{"compound": "PtNb₂S₆", "space_group": "No. 12", "method": "r2SCAN+D3(BJ)", "mean spacing of neighbouring layers [Å]": 5.826}
{"compound": "Ti₂Mo₂Rh", "space_group": "No. 139", "system": "(110) slab, 4.4 Å thick film", "method": "DFT-HSE06", "density of states within about 0.2 eV of the Fermi energy [states/eV per atom]": 0.862}
{"compound": "In3P2As", "space_group": "P63mc", "system": "neutral As-on-In antisite (next to 3 As and 1 P), 36-atom cell", "method": "DFT-HSE06", "calculated maximum gap around the Fermi energy [eV]": 0.541, "calculated occupied-unoccupied gap [eV]": 0.541, "total spin moment per cell [Bohr magnetons]": 0.000, "maximum local spin moment [Bohr magnetons]": 0.000}
{"compound": "Ti2CoPd", "space_group": "P4/mmm", "method": "r2SCAN+rVV10", "V/N [Å³/atom]": 14.2}
{"compound": "ordered Hf₀.₂₅Zr₀.₂₅Ti₀.₅N", "space_group": "No. 166", "method": "DFT-r2SCAN", "lattice constant a [Å]": 3.125, "lattice parameter c [Å]": 30.35}
{"compound": "YPdAs₂", "space_group": "No. 129", "system": "(101) slab, 11.1 Å thick film", "method": "DFT-r2SCAN", "nearest-neighbor distance averaged over all atoms [Å]": 2.614, "slab thickness between the outermost nuclei [Å]": 10.72, "smallest interatomic separation [Å]": 2.392}
{"compound": "SrCa₅SeTe₅", "space_group": "No. 8", "method": "DFT-HSE06", "V/N [Å³/atom]": 32.2}
{"compound": "ordered Sc₀.₄In₀.₄Ga₀.₂N", "space_group": "No. 160", "system": "Ga_In× (site 1 of 2), pure-element reservoirs, 30-atom supercell", "method": "DFT (LDA)", "remark": "doubtful: it includes the strain energy of another functional's geometry", "E_f [eV]": -0.37}
{"compound": "NaIn₂I₃", "space_group": "No. 71", "system": "(001) slab, 14.3 Å thick film", "method": "GW (G₀W₀@PBEsol)", "calculated lowest direct band-gap energy E_dir [eV]": 3.294}
{"compound": "ordered Ta₀.₅Nb₀.₅W", "space_group": "No. 123", "system": "Hf_Ta, 1 out of 8", "method": "DFT-PBEsol", "ΔE_sub [eV]": 0.63}
{"compound": "La₆CN₂O₃", "space_group": "No. 12", "system": "v_La× (next to 3 N and 3 O), pure-element reservoirs, 36-atom supercell", "method": "DFT-PBEsol", "E_f [eV]": 3.20}
{"compound": "Mg2Cd3S3Te2", "space_group": "Cm", "system": "neutral S vacancy (site 1 of 3), 30-atom cell, from the pure elements", "method": "vdW-DF3-opt2", "remark": "doubtful: it includes the strain energy of another functional's geometry", "E_f [eV]": 4.38}
{"compound": "Zr₅CoPb₃", "space_group": "No. 193", "system": "Au_Co, 1 out of 4", "method": "DFT-r2SCAN", "density of states within about 0.4 eV of the Fermi energy [states/eV per atom]": 0.741, "spin polarization ratio near the Fermi energy [%]": 2.86, "total spin moment per cell [Bohr magnetons]": 3.391, "maximum local spin moment [Bohr magnetons]": 1.557}
{"compound": "MgCd₂Se₃", "space_group": "No. 44", "system": "v_Cd×, simulation box of 30 atoms", "method": "DFT-HSE06", "remark": "doubtful", "total spin moment per cell [Bohr magnetons]": 2}
{"compound": "Sc₂PdAg", "space_group": "No. 225", "method": "PBEsol+DMFT", "largest paramagnetic-state d-shell local moment at long times [Bohr magnetons]": 0.006, "largest equal-time local magnetic moment of any d shell [Bohr magnetons]": 0.744}
{"compound": "Sr₃Mg₂Au₃Sn", "space_group": "No. 38", "system": "(110) slab, 8.2 Å thick film", "method": "vdW-DF2", "work function φ [eV]": 2.52}